Computed values

r2SCAN (VASP) run on hexagonal carborundum (SiC) (#186), O substituting for C at the (0001) single Shockley-type stacking fault, (3,1) in Zhdanov notation,, 4H polytype, Zhdanov numbers counted towards the Si face, charge 0 finished: relaxation volume at a bulk-like site far from the fault plane = 2.7 Å^3
hybrid DFT (HSE06) run on alpha-aluminum(III) oxide (#167), calcium–vacancy complex (Ca_{Al}–Va_{Al}), in its lowest form at each charge (remark: not checked against measurements) finished: relaxation volume in charge state -2 with the Fermi level at the valence band maximum = 16.8 Å^3, relaxation volume for q = -2, EF at the CBM = 0.4 Å^3, strain derivative of the defect formation energy, dE_f/dε, for biaxial tension in the (001) plane, q = -2, EF at the VBM = -461 meV/%, strain derivative of the defect formation energy for uniaxial stress along [100] (tensile strain positive), charge state -2, EF at the VBM, minimum over defect orientations = -244 meV/%, strain coefficient of the formation energy (tension positive) for uniaxial loading along [100] with free lateral relaxation, most positive over orientations, charge -2, Fermi level at EV = -85 meV/%